Compound & Symmetry & System & Theory & Remark & Result \\
\hline
AsK$_3$P$_2$ & C2/c & -0.8% axial strain in the [100] direction & GGA-PBEsol & - & energy difference ΔE with respect to the unstrained lattice -0.145 meV atom⁻¹; uniaxial stress σ (positive in tension) 0.164 GPa \\
YGaSnSi & P4/mmm & +1% biaxial strain in the (110) plane & MACE-MPA-0 (machine-learned potential) & - & energy difference ΔE with respect to the unstrained lattice 1.409 meV atom⁻¹; avg. in-plane stress (+ = tension) 1.050 GPa \\
Ba$_3$Ni$_4$O$_8$Sr & Imm2 & +1% axial strain in the [001] direction & rigid-ion Morse (force field) & doubtful: it relaxed to a cell whose proportions differ from the given one's by over 8% & energy difference ΔE with respect to the unstrained lattice 0.348 meV atom⁻¹; uniaxial stress σ (positive in tension) 0.665 GPa \\
Au$_7$Ni$_2$ & P$\bar{3}$1m & uniaxial [1$\bar{1}$00] strain of -1.5%, laterally clamped & SevenNet-l3i5 (machine-learned potential) & - & energy difference ΔE with respect to the unstrained lattice 2.124 meV atom⁻¹; uniaxial stress σ (positive in tension) -2.774 GPa \\
ordered In$_{0.5}$Ga$_{0.5}$Sb & P4/mmm & +2% axial strain in the [110] direction & r²SCAN & doubtful: the k-mesh, or the interpolation on it, may be too coarse & energy difference ΔE with respect to the unstrained lattice 3.483 meV atom⁻¹; uniaxial stress σ (positive in tension) 1.843 GPa \\
Ag$_2$S$_4$SiZn & Pc & uniaxial [010] strain of +3%, laterally clamped & PET-OMAD-S (machine-learned potential) & - & energy difference ΔE with respect to the unstrained lattice 5.261 meV atom⁻¹; uniaxial stress σ (positive in tension) 2.741 GPa \\
S$_4$SbSr & P$\bar{1}$ & (001)-plane biaxial strain: +1.5% & MACE-MPA-0 (machine-learned potential) & - & energy difference ΔE with respect to the unstrained lattice 0.867 meV atom⁻¹; avg. in-plane stress (+ = tension) 0.316 GPa \\
Ba$_2$BiO$_6$Ta & Pmm2 & uniaxial [010] strain of -3%, laterally clamped & GGA-PBEsol & - & energy difference ΔE with respect to the unstrained lattice 6.477 meV atom⁻¹; uniaxial stress σ (positive in tension) -3.735 GPa \\
rock-salt NY & - & +3.38% [001]/[110] shear strain & SevenNet-l3i5 (machine-learned potential) & - & energy difference ΔE with respect to the unstrained lattice 5.943 meV atom⁻¹; shear stress 3.785 GPa \\
B5Al3PSb7 & Pmm2 & -0.8% uniaxial strain along [100] & MACE-MPA-0 (machine-learned potential) & - & energy difference ΔE with respect to the unstrained lattice 0.385 meV atom⁻¹; uniaxial stress σ (positive in tension) -0.735 GPa \\
Cs$_2$F$_5$In & P4/mmm & (001)-plane biaxial strain: -1.5% & r²SCAN & - & energy difference ΔE with respect to the unstrained lattice 1.919 meV atom⁻¹; avg. in-plane stress (+ = tension) -0.532 GPa \\
ReSTe & F$\bar{4}$3m & uniaxial [110] strain of +3%, laterally clamped & PET-OMAD-S (machine-learned potential) & - & energy difference ΔE with respect to the unstrained lattice 8.432 meV atom⁻¹; uniaxial stress σ (positive in tension) 3.908 GPa \\